Simulation summary

According to r2SCAN+rVV10, MoOF4 adsorbed on a full inhibitor layer of bis(dimethylamino)dimethylsilane (bound by SiMe2(NMe2)2 + H* → SiC4H12N* + C2H7N; 2.1 per nm²) on non-crystalline SiO2 with 4.1 surface OH groups per square nanometer (lateral cell area: 1.45 nm²) (remark: one patch of a glass that a learned potential made; the slab has a lower form) has a d(Mo_mol···N_inh), shortest of 2.51 angstrom, a height of the precursor Mo atom above the topmost heavy atom of the undisturbed layer of 2.2 angstrom and a sum of the Bader net atomic charges over the adsorbed molecule of -0.14 e.

At the r2SCAN+rVV10 level, MoCl5 adsorbed on a full inhibitor layer of 1,2,4-triazole (bound by triazole + NH2* → C2H2N3* + NH3; 3.4 per nm²), less one molecule per cell, on amorphous Si3N4 with 4.3 NH2 and 4.3 NH per nm² (1.16 nm² cell) (remark: one patch of a glass that a learned potential made; the slab has a lower form) shows a d(Mo_mol···N_inh), shortest of 2.23 angstrom, a height of the precursor Mo atom above the topmost heavy atom of the undisturbed layer of 1.2 angstrom and a sum of the Bader net atomic charges over the adsorbed molecule of -0.15 e.